DFT results

ordered GaP0.2As0.6Sb0.2 [Imm2, #44] by DFT-PBEsol (remark: doubtful: the gap is so narrow that the bands may be inverted) → hole conductivity effective mass (directional harmonic mean) 0.063 m_0
PbHg4S5 (lead mercury sulfide) [Imm2, #44] by r2SCAN+rVV10 → hole conductivity effective mass (directional harmonic mean) 1.713 m_0
MgZn5S4Se2 [P3m1, #156] by DFT-PBEsol → hole conductivity effective mass (directional harmonic mean) 0.395 m_0, Voigt–Reuss–Hill shear modulus 28.19 GPa, VRH-averaged elastic modulus E 74.46 GPa, single-crystal elastic constant C11 110.2 GPa, single-crystal elastic constant C12 52.56 GPa
Cu3Au3As2 (copper gold arsenide) [Fmmm, #69] by DFT-r2SCAN (remark: doubtful) → hole conductivity effective mass (directional harmonic mean) 0.518 m_0
RbSnP (rubidium tin phosphide) [P3m1, #156] by LAK → hole conductivity effective mass (directional harmonic mean) 0.445 m_0
CsAgMgTe2 (cesium silver magnesium telluride) [I-4m2, #119] by DFT-PBEsol → hole conductivity effective mass (directional harmonic mean) 0.423 m_0, Voigt–Reuss–Hill shear modulus 12.59 GPa, VRH-averaged elastic modulus E 31.96 GPa, single-crystal elastic constant C11 51.77 GPa, single-crystal elastic constant C12 9.69 GPa
In2PbICl5 [P1, #1] by DFT-PBEsol (remark: doubtful) → hole conductivity effective mass (directional harmonic mean) 1.699 m_0
Cs2AuF (cesium gold fluoride) [R-3m, #166] by SCAN (remark: doubtful) → hole conductivity effective mass (directional harmonic mean) 3.030 m_0
SnHgS2 [R3m] by DFT-r2SCAN → hole conductivity effective mass (directional harmonic mean) 0.754 m_0
CsTlCu2Br4 (cesium thallium copper bromide) [I222, #23] by r2SCAN+SOC → hole conductivity effective mass (directional harmonic mean) 2.674 m_0
SiCN2 [Pmn21] by r2SCAN+D3(BJ) → hole conductivity effective mass (directional harmonic mean) 0.583 m_0, Γ-point frequency of the computational cell's topmost phonon branch 1198 cm⁻¹, formation energy referenced to the Pnnm phases of CN and SiN 249.0 meV atom⁻¹
BaSn2Te3 (barium tin telluride) [P-3m1, #164] by MS-B86bl → hole conductivity effective mass (directional harmonic mean) 0.211 m_0